1. tetragonal BaLa2Au (#99): PET-MAD-S 1.6 (machine-learned potential) bulk elastic modulus 28 GPa
2. orthorhombic Nb3TiCN2 (#44): PET-MAD-S 1.6 (machine-learned potential) bulk elastic modulus 235 GPa